Zr4Cu3 [I4/mmm, #139] by DFT-r2SCAN → formation energy -0.12 eV per atom
Lu3Ni6Al2 [Im-3m, #229] by DFT-r2SCAN → formation energy -0.58 eV per atom
SrSmCoO4 [I4mm, #107] by DFT-HSE06 → formation energy -2.57 eV per atom
Ti8O2N3 [C2/m] by DFT-r2SCAN → formation energy -1.80 eV per atom